## epsilon-Ag3Sn in Pmmn, (100) facet, film 7.2 angstroms in thickness
DFT (PBEsol) results
work function: 4.49 eV

## Co8Si2VGe in Pm
PET-OMat-S (machine-learned potential) results
transverse speed of sound in a polycrystal: 3.425 km/s
elastic Debye temperature: 512.0 K

## Hf2S2SeTe in P3m1, iodine substitutional on tellurium, site fraction 1/4
DFT (r2SCAN) results
density of states within about 0.4 eV of the Fermi level: 0.292 states/eV per atom

## Ge3SSeTe in Cm, neutral S-on-Se antisite, 24-atom cell, from the pure elements
DFT-LDA results
remark: doubtful: it includes the strain energy of another functional's geometry
defect formation energy: -0.13 eV

## barium hydride chloride, (100)-oriented slab, thickness ≈ 9 Å, Pb substituted for the outermost Ba
HSE06@PBE results
ionization potential: 5.43 eV

## Sc2InN3, (001)-oriented slab, ~10 Å thick ({110} of the parent cubic lattice), outermost Sc replaced by Y
DFT (PBE) results
electron affinity: 2.29 eV

## BaPtAs in P213, (001) surface, 13.6 Å film
DFT (PBE) results
surface energy: 0.63 J/m²

## MgZnSe2 in P3m1, (11-20) surface, 6.1 Å film
DFT (PBE) results
electron affinity: 3.40 eV

## hexagonal diamond Si in P63/mmc, (0001) surface, 19.1 Å film, hydrogen-capped
DFT (PBEsol) results
electron affinity: 3.94 eV

## ordered Sn0.25Si0.75 in R3m, (11-20) facet, H-terminated 6.1 Å slab
DFT (PBE) results
distance between the film's outermost nuclei other than H: 4.256 Å
shortest distance between two atoms other than H: 2.360 Å

## BiSbSe3 in R3m, sheet, 3 layers
PBE+D3(BJ) results
remark: doubtful
electron affinity: 4.99 eV

## L12 ScPd3 in Pm-3m, (111) surface, 6.8 Å film
DFT (PBE) results
density of states within about 0.2 eV of the Fermi level: 0.653 states/eV per atom

## ScGa2N3 in P3m1, neutral interstitial lithium, vs. pure elements, 48 atoms/cell
DFT (r2SCAN) results
defect formation energy: 1.89 eV

## Hf2TaNbB8 in Pmmm
revTPSS results
remark: doubtful: it includes the strain energy of another functional's geometry
energy of formation: -0.95 eV per atom

## Cd2GaTaP4 in Pmm2, magnesium substitutional on gallium, site fraction 1/4
DFT (PBEsol) results
substitution energy: 0.30 eV

## Cd2SnS2Se in I4mm, gallium substitutional on tin, site fraction 1/5
DFT (PBEsol) results
lattice constant a: 3.917 Å
lattice constant c: 16.79 Å
mean distance from the doped site to its 6 nearest neighbours: 2.569 Å
change in volume per atom: -1.620 %

## 6R-tantalum(IV) sulfide, free-standing 2D crystal, 2-layer slab
DFT (PBE) results
density of states within about 0.2 eV of the Fermi level: 0.562 states/eV per atom

## theta-tantalum mononitride in P-6m2, (11-20) facet, film 8.9 angstroms in thickness
DFT (PBE) results
density of states within about 0.2 eV of the Fermi level: 0.522 states/eV per atom

## Ga4P3N in P-43m
PET-MAD-S 1.6 (machine-learned potential) results
energy of mixing from GaP and GaN in the F-43m structure: 165.5 meV/atom

## rock salt tantalum monocarbide, (110) facet, film 4.8 angstroms in thickness
DFT (PBE) results
surface energy: 3.40 J/m²
measured: TaC (phase not stated): mean surface energy = 1.29 J/m² (1373 K)

## ordered W0.5Mo0.5O3 in P4mm, nitrogen substitutional on oxygen (next to 1 W), x_N = 4.17%
DFT (PBE) results
calculated gap between filled and empty levels: 0.000 eV

## NiZnAl2 in P21/m, (100) surface, 18.6 Å film
DFT (PBE) results
mean distance to the nearest neighbour: 2.486 Å
distance between the film's outermost nuclei: 17.24 Å
shortest distance between two atoms: 2.421 Å

## sodium metaantimonite in C2/c, (001) facet, film 10.9 angstroms in thickness
DFT (PBEsol) results
ionization potential: 4.75 eV

## GeSi5C5Sn in P3m1, bismuth substitutional on silicon (site 1 of 5), site fraction 1/20
DFT (PBE) results
lattice constant a: 3.286 Å
lattice constant c: 16.97 Å
mean distance from the doped site to its 4 nearest neighbours: 2.257 Å
change in volume per atom: 2.934 %